First-principles data

crystal, system, functional, remark, length of the shortest aluminum–aluminum bond [Å], maximum bond distance r_max(Al–Al) [Å], Al(surface)-W(adsorbate) bond distance [Å]
Al(111) (clean surface), "surface Al atom (bonded to 8 Al, and to W of the adsorbate; 0.1 Å below the adsorbate-free surface's top heavy atom; one of 3 alike) beside the adsorbed product of the step W(CO)5* → W(CO)4* + CO* (earlier: W(CO)6 dissociates at its bond to CO), at a coverage of 0.91/nm²", r2SCAN+rVV10, the product may have lower forms, 2.73, 2.83, 2.67